Calculated properties

[G0W0@ωB97X-D3(BJ)//ωB97X-D3(BJ)] gaseous LaCl2(OtBu), name: (tert-butoxo)dichlorolanthanum (remark: not checked against measurements): binding energy of occupied level 7 (counted from the highest, with levels of like energy grouped) = 13.1 eV, binding energy of occupied level 8 (counted from the highest, with levels of like energy grouped) = 13.4 eV, binding energy of occupied level 9 (counted from the highest, with levels of like energy grouped) = 14.2 eV, binding energy of occupied level 10 (counted from the highest, with levels of like energy grouped) = 15.6 eV, binding energy of occupied level 11 (counted from the highest, with levels of like energy grouped) = 15.8 eV, binding energy of occupied level 12 (counted from the highest, with levels of like energy grouped) = 18.2 eV
[G0W0@ωB97X-D3(BJ)//ωB97X-D3(BJ)] gaseous MoHF2, name: difluorohydridomolybdenum (remark: not checked against measurements): binding energy of occupied level 7 (counted from the highest, with levels of like energy grouped) = 15.3 eV, binding energy of occupied level 8 (counted from the highest, with levels of like energy grouped) = 16.0 eV, binding energy of occupied level 9 (counted from the highest, with levels of like energy grouped) = 16.4 eV, binding energy of occupied level 10 (counted from the highest, with levels of like energy grouped) = 35.8 eV, binding energy of occupied level 11 (counted from the highest, with levels of like energy grouped) = 36.3 eV
[G0W0@ωB97X-D3(BJ)//ωB97X-D3(BJ)] gaseous B(NHMe)3, name: tris(methylamino)borane: binding energy of occupied level 7 (counted from the highest, with levels of like energy grouped) = 14.7 eV, binding energy of occupied level 8 (counted from the highest, with levels of like energy grouped) = 15.1 eV, binding energy of occupied level 9 (counted from the highest, with levels of like energy grouped) = 16.8 eV, binding energy of occupied level 10 (counted from the highest, with levels of like energy grouped) = 17.5 eV
[G0W0@ωB97X-D3(BJ)//ωB97X-D3(BJ)] gaseous VCl3I, name: trichloroiodovanadium (remark: not checked against measurements): binding energy of occupied level 7 (counted from the highest, with levels of like energy grouped) = 12.9 eV, binding energy of occupied level 8 (counted from the highest, with levels of like energy grouped) = 13.2 eV, binding energy of occupied level 9 (counted from the highest, with levels of like energy grouped) = 13.2 eV, binding energy of occupied level 10 (counted from the highest, with levels of like energy grouped) = 13.3 eV, binding energy of occupied level 11 (counted from the highest, with levels of like energy grouped) = 13.6 eV, binding energy of occupied level 12 (counted from the highest, with levels of like energy grouped) = 13.6 eV
[G0W0@ωB97X-D3(BJ)//ωB97X-D3(BJ)] gaseous YCl2I, name: dichloroiodoyttrium (remark: not checked against measurements): binding energy of occupied level 7 (counted from the highest, with levels of like energy grouped) = 20.7 eV, binding energy of occupied level 8 (counted from the highest, with levels of like energy grouped) = 24.2 eV, binding energy of occupied level 9 (counted from the highest, with levels of like energy grouped) = 34.2 eV
[G0W0@ωB97X-D3(BJ)//ωB97X-D3(BJ)] gaseous GeH3(NEtMe), name: (ethylmethylamino)germane: binding energy of occupied level 7 (counted from the highest, with levels of like energy grouped) = 14.9 eV, binding energy of occupied level 8 (counted from the highest, with levels of like energy grouped) = 15.8 eV, binding energy of occupied level 9 (counted from the highest, with levels of like energy grouped) = 18.3 eV, binding energy of occupied level 10 (counted from the highest, with levels of like energy grouped) = 19.6 eV